Computed values

MgTiIn2 [P4/mmm] by DFT (r2SCAN) => logarithmic volume derivative of the magnetic moment 2.38, bulk modulus under hydrostatic loading 66.7 GPa
O12 Os3 Rb2 Ta1 [R-3m] by DFT (r2SCAN) => CBM effective mass 9.80 m_e
Ca1 Ge1 P1 [P4/nmm] by DFT (r2SCAN) => Re ε_r at 633 nm wavelength 9.3, ε_2 at 633 nm 8.1
Cu2 Y1 Zn3 [P6/mmm] by DFT (r2SCAN) => average Bader charge of Y 1.68 e, average Bader charge of Cu -0.49 e, average Bader charge of Zn -0.23 e
La2Ru2GeSi [P4mm] by DFT (r2SCAN) => calculated bandgap energy 0.00 eV
In1 Ni4 Zn1 [C2/m] by DFT (r2SCAN) => elastic stiffness C46 -4.6 GPa
As1 B3 Rh6 [P21/m] by DFT (r2SCAN) => 4p orbital population per As atom (occupied states) 3.3, E_F-referenced center of mass of the occupied As 4p partial DOS -5.05 eV
S3 Ti1 Y1 [Pnma] by DFT (r2SCAN) => G 42.9 GPa, elastic modulus (E) 110 GPa, Poisson ratio 0.29, volumetric mass density 3.90 g/cm³, bulk modulus under hydrostatic loading 84.9 GPa, elastic anisotropy (universal index) 0.54
Cl2 F12 Pb7 [P-6] by GW (G₀W₀@r²SCAN) => calculated bandgap energy 6.56 eV
C3 Ga3 Mo2 Sc4 [C2/c] by DFT (r2SCAN) => intraband plasma frequency 2.91 eV, √⟨v_F²⟩ 3.64 ×10⁵ m/s, resistivity–mean free path product (ρλ) 22.8 ×10⁻¹⁶ Ω m², plasma frequency along the direction where it is lowest 1.62 eV, Drude plasma energy (maximum over directions) 3.38 eV, product of resistivity and electron mean free path along the most favourable axis 17.3 ×10⁻¹⁶ Ω m²
Ni9 O10 Zn1 [P-1] by r²SCAN+U => electron effective mass along an axis tilted 7 degrees from [10−1] 0.35 m_e, effective electron mass m*_e (⊥ to that direction) 0.34 m_e
Ni2 Pu1 Si2 [I4/mmm] by DFT (r2SCAN) => magnitude of m_s(Pu) with SOC 4.55 μB